First-principles data

the reaction CHCHCHCHC* → CHCCHCHC* + H* on Al/Cu-terminated η2-CuAl(001) (axes b < c < a) was studied in rev-vdW-DF2 (remark: not checked against measurements), where its reaction energy (each species adsorbed separately) equals 0.35 eV.
Within optB88-vdW//rev-vdW-DF2, the AlI3–Br bond-breaking step AlBrI3* → AlI3* + Br* on Al-terminated D023-ZrAl3(110) (remark: this method puts whole depositions too far uphill) is found to have a reaction energy (each species adsorbed separately) of -1.07 eV.
the reaction Mo(OH)Cl4* + H* → MoCl4* + H2O* on Mo/N-terminated β-Mo2N(001) was studied in rev-vdW-DF2 (remark: this method puts whole depositions too far uphill), where its reaction energy (each species adsorbed separately) equals 0.41 eV.
the reaction Hf(NH2)(Cp)* → HfCp(NH)* + H* on Hf/N-terminated HfN(100) was studied in RPBE//rev-vdW-DF2 (remark: this method puts whole depositions too far uphill), where its reaction energy (each species adsorbed separately) equals -0.35 eV.
Within r2SCAN+rVV10//rev-vdW-DF2, AlI2* → AlI* + I* on the Al-terminated NiAl(100) surface (remark: this method puts whole depositions too far uphill; an adsorbate has partly split) is found to have a reaction energy (each species adsorbed separately) of -0.73 eV.
Within RPBE//rev-vdW-DF2, the reaction SiH3CH3* → CH3* + SiH3* on Ni/Si-terminated NiSi(111) precovered with 5.2 CH3 per nm² (simulation cell of 1.16 nm² in the surface plane) (remark: not checked against measurements) is found to have a reaction energy (each species adsorbed separately) of 1.21 eV.
Within r2SCAN+rVV10//rev-vdW-DF2, the reaction Al(C2H5)* + H* → Al* + C2H6* on Al-terminated Ni2Al3(10-11) (remark: this method puts whole depositions too far uphill) is found to have a reaction energy (each species adsorbed separately) of 0.24 eV.
The reaction Ge-Ge + HF → Ge-F + H-Ge of one molecule with one Ge-Ge bond in GeSe (amorphous) (average of 3 typical bonds) was studied in r2SCAN on r2SCAN+rVV10 geometries (remark: the same calculation in r2SCAN+rVV10 missed its lab check on reaction energies; a learned potential made the glass; many such bonds gave no path), where its reaction energy (from the free gas and the empty glass, negative if favourable) equals 0.39 eV.
the reaction MoBr* + H* → Mo* + HBr* on Mo/Si-terminated tetragonal MoSi2(110) was studied in RPBE//rev-vdW-DF2 (remark: this method puts whole depositions too far uphill), where its reaction energy (each species adsorbed separately) equals 2.02 eV.
Within RPBE//rev-vdW-DF2, SiBrCl2* → SiBrCl* + Cl* on the Si-terminated Mo5Si3(110) surface (remark: not checked against measurements) is found to have a reaction energy (each species adsorbed separately) of -0.82 eV.
The reaction Si-O + CH3OH → Si-OCH3 + H-O of one molecule with one Si-O bond in amorphous SiOCN network in which 11% of the atoms are hydrogen (simulation cell Si40O40N18C10H14) (one site chosen for a low-lying TS, d(Si–O) = 1.63 Å, ∠Si–O–Si = 144°, 4 O on the attacked Si, 2 Si on the leaving O) was studied in r2SCAN on r2SCAN+rVV10 geometries (remark: the same calculation in r2SCAN+rVV10 missed its lab check on reaction energies; the glass is a bond-switching model), where its reaction energy (from the free gas and the empty glass, negative if favourable) equals -0.46 eV.
The reaction H* + H* → H2(g) (recombinative desorption) at two neighbouring top atoms (N-H and N-H) on H-covered (000-1) surface of InN (θ_H = 0.75 ML, cell area 1.30 nm²) was studied in r2SCAN+rVV10 (remark: not checked against measurements), where its reaction energy (to the separated products) equals 4.73 eV.
H2O* + Cl* → HCl* + OH* on Mo(321) (7.2 Cl/nm² precoverage) (simulation cell of 1.11 nm² in the surface plane) was studied in rev-vdW-DF2 (remark: not checked against measurements), where its reaction energy (each species adsorbed separately) equals 0.74 eV.
Within r2SCAN+rVV10, the reaction O-H* + O-Ge(OH)3* → (O)2Ge(OH)2* + H2O (condensation; following O-H* + GeCl4 → O-GeCl3* + HCl and then O-GeCl3* + H2O → O-GeCl2(OH)* + HCl and then O-GeCl2(OH)* + H2O → O-GeCl(OH)2* + HCl and then O-GeCl(OH)2* + H2O → O-Ge(OH)3* + HCl; the grafted Ge is bonded to one O of the surface) on OH-functionalized amorphous SiO2 (4.1 groups/nm²) (periodic cell with a 1.45 nm² cross section) (remark: not checked against measurements; one patch of a glass that a learned potential made) is found to have a reaction energy (to the separated products) of 0.34 eV.
the decomposition of *CHNH2 to *NH2 and *CH over ScSi(010) terminated by both Sc and Si (lattice constants c < a < b) was studied in RPBE//rev-vdW-DF2 (remark: not checked against measurements), where its reaction energy (each species adsorbed separately) equals -1.48 eV.
Within RPBE//rev-vdW-DF2, the CH3OH* → CH3O* + H* step on ZrSi2(021) with Si termination and axes c < a < b (remark: not checked against measurements) is found to have a reaction energy (each species adsorbed separately) of -1.29 eV.